Calculations on a 4-atom Zn cluster on TiN(111) capped by 1 ML O occupying the N sites of the following layer (unreacted adsorbed state) with r2SCAN+rVV10 (remark: this method missed its lab check; a larger cell may hold a lower, longer shape; an idealized termination) yield an energy of the heaped or upright form less the flat-lying form of 0.76 eV. With RPBE, we obtain for cluster of 2 Mg atoms on Al(111) (unreacted adsorbed state) (remark: the same calculation in r2SCAN+rVV10 missed its lab check) an energy of the heaped or upright form less the flat-lying form of 0.75 eV.